DFT results

[r2SCAN] sodium metaniobate (space group #7): largest e33 over all crystal orientations = 7.59 C/m2, d33,max = 156.0 pC/N, maximum piezoelectric voltage constant g33 = 87.4 mV m/N, largest shear piezoelectric strain constant = 299.9 pC/N, piezoelectric d coefficient for hydrostatic loading = 25.4 pC/N, maximum thickness-extensional electromechanical coupling k_t² = 43.6 %
[r2SCAN] Sc4TiO8 (space group #38): largest e33 over all crystal orientations = 0.90 C/m2, highest e31,f of a substrate-clamped film = 2.30 C/m2, piezoelectric d coefficient for hydrostatic loading = 0.6 pC/N, algebraically smallest principal piezoelectric strain constant under a polar-axis field = -1.6 pC/N
[r2SCAN] LiNbO3-type zinc metatitanate: largest e33 over all crystal orientations = 3.12 C/m2, d33,max = 20.0 pC/N, maximum piezoelectric voltage constant g33 = 53.9 mV m/N, largest shear piezoelectric strain constant = 38.5 pC/N, piezoelectric d coefficient for hydrostatic loading = 8.8 pC/N, maximum thickness-extensional electromechanical coupling k_t² = 11.1 %
[r2SCAN] NaBa4Al2B8O18Cl3 (space group #102): largest e33 over all crystal orientations = 0.33 C/m2, d33,max = 2.6 pC/N, maximum piezoelectric voltage constant g33 = 42.3 mV m/N, largest shear piezoelectric strain constant = 2.7 pC/N, piezoelectric d coefficient for hydrostatic loading = 1.5 pC/N, maximum thickness-extensional electromechanical coupling k_t² = 1.3 %
[r2SCAN] Ba3Zn7O10 (space group #36): largest e33 over all crystal orientations = 2.91 C/m2, d33,max = 101.8 pC/N, maximum piezoelectric voltage constant g33 = 233.0 mV m/N, largest shear piezoelectric strain constant = 107.4 pC/N, piezoelectric d coefficient for hydrostatic loading = 49.4 pC/N, maximum thickness-extensional electromechanical coupling k_t² = 46.8 %
[PBEsol] silicon(IV) oxide (space group #9): largest e33 over all crystal orientations = 0.13 C/m2, maximum thickness-extensional electromechanical coupling k_t² = 0.9 %, highest piezoelectric coupling k² for thickness-shear vibration = 1.8 %, highest e31,f of a substrate-clamped film = 0.16 C/m2, maximum energy harvesting figure of merit e31,f²/ε = 0.7 GPa
[r²SCAN+U] PbBiFeTiO6 (space group #146): largest e33 over all crystal orientations = 6.06 C/m2, d33,max = 138.0 pC/N, largest shear piezoelectric strain constant = 279.9 pC/N, piezoelectric d coefficient for hydrostatic loading = 33.5 pC/N, algebraically smallest principal piezoelectric strain constant under a polar-axis field = 4.4 pC/N, highest e31,f of a substrate-clamped film = 8.15 C/m2
[PBEsol+U] NaBa7Fe2Ti3Nb3O24 (space group #160): largest e33 over all crystal orientations = 6.64 C/m2, d33,max = 38.6 pC/N, maximum piezoelectric voltage constant g33 = 31.0 mV m/N, largest shear piezoelectric strain constant = 71.4 pC/N, piezoelectric d coefficient for hydrostatic loading = 25.8 pC/N, maximum thickness-extensional electromechanical coupling k_t² = 16.3 %
[r2SCAN] TiSnF6 (space group #1): largest e33 over all crystal orientations = 1.82 C/m2, maximum piezoelectric voltage constant g33 = 124.3 mV m/N, maximum thickness-extensional electromechanical coupling k_t² = 16.8 %, highest e31,f of a substrate-clamped film = 1.80 C/m2